- PbHg2MgS4 (I-4): DFT-PBEsol Debye temperature from elastic constants 106.9 K
- Mg2VO4 (C2/m): DFT-r2SCAN Debye temperature from elastic constants 557.1 K
- Pb3MoO6 (R-3): HSE12s Debye temperature from elastic constants 158.2 K
- CaRuSi2 (P4/mmm): DFT-HSE06 Debye temperature from elastic constants 499.9 K
- Cs4I3F (Pm-3m): DFT (LDA) Debye temperature from elastic constants 109.2 K
- CaMgZnWO6 (R3): DFT-PBEsol Debye temperature from elastic constants 446.0 K
- Sc3InAl2N6 (P-3m1): DFT-PBEsol Debye temperature from elastic constants 770.0 K
- NaScS2 (R3m): DFT-PBEsol Debye temperature from elastic constants 399.1 K
- HfNbZnIn (P4mm): DFT-HSE06 Debye temperature from elastic constants 311.1 K
- ScInN2 (R-3m): DFT-PBEsol Debye temperature from elastic constants 593.7 K
- Ga5PAs4 (Imm2): PET-MAD-S 1.6 (machine-learned potential) Debye temperature from elastic constants 337.4 K
- Sr5MgN2Sb2 (I4/mmm): DFT-PBEsol Debye temperature from elastic constants 334.6 K
- Pb4SSe3 (Pmmm): DFT-HSE06 Debye temperature from elastic constants 211.1 K
- VNb2TaC4 (Pmm2): DFT-PBEsol Debye temperature from elastic constants 721.9 K
- Si5CGe4 (I-4m2): GFN1-xTB (tight binding) Debye temperature from elastic constants 433.6 K
- Co3Pt6NiPd2 (P-1): MACE-MPA-0 (machine-learned potential) Debye temperature from elastic constants 323.4 K
- PtAg3 (P4/mmm): DFT-r2SCAN Debye temperature from elastic constants 225.9 K
- Mg2Zn2Se3Te (R3m): DFT-PBEsol Debye temperature from elastic constants 238.0 K
- CdZrSeO6 (P312): LDA+U Debye temperature from elastic constants 405.7 K
- AgGeNO (Pmc21): MACE-MPA-0 (machine-learned potential) Debye temperature from elastic constants 334.9 K
- HfTiAgCu (P4mm): DFT-PBEsol Debye temperature from elastic constants 326.4 K
- IrCu3Al2 (Cmmm): DFT-PBEsol Debye temperature from elastic constants 370.9 K
- Pb6Se5 (C2/m): PET-OMat-S (machine-learned potential) Debye temperature from elastic constants 141.1 K
- MgCdZn2Te4 (I-42m): DFT-PBEsol Debye temperature from elastic constants 191.9 K
- MgZn3S3Te (Amm2): PET-MAD-S 1.6 (machine-learned potential) Debye temperature from elastic constants 303.5 K
- Sc3Sb2S (Immm): DFT-PBEsol Debye temperature from elastic constants 348.5 K
- Lu4Te3S3 (Pm): PET-MAD-S 1.6 (machine-learned potential) Debye temperature from elastic constants 162.6 K
- YSi2NbO8 (I-4): DFT-PBEsol Debye temperature from elastic constants 677.9 K
- BiSbTe3 (P21/m): DFT-PBEsol Debye temperature from elastic constants 129.0 K
- WC-type RuB: DFT-PBEsol Debye temperature from elastic constants 701.7 K
- Lu3GeSe2 (Immm): DFT-r2SCAN Debye temperature from elastic constants 286.0 K
- BSiPN4 (R3): DFT-PBEsol Debye temperature from elastic constants 858.9 K